Computed values

Crystal & Symmetry & Theory & Volume [Å³ per atom] \\
\hline
InGeSbS & No. 156 & HSE06+D3(BJ) & 27 \\